Calculated properties

Task: estimate the r2SCAN result for an O atom (bonded to 1 In and 2 Ga; 3.51 Å from the defect) at an O vacancy holding one H (charge +1; as H on metal; the missing O was bonded to 1 In, 1 Ga and 2 Zn; nearest metals Ga at 1.9 Å, In at 2.3 Å, Zn at 2.6 Å, Zn at 3.1 Å and In at 3.6 Å) in amorphous InGaZnO4 (remark: such values missed their lab check; a learned potential made the glass; includes a lasting rearrangement of the glass).
Answer: electric quadrupole coupling constant C_Q of the O-17 nucleus 3.44 MHz and quadrupolar asymmetry 0.81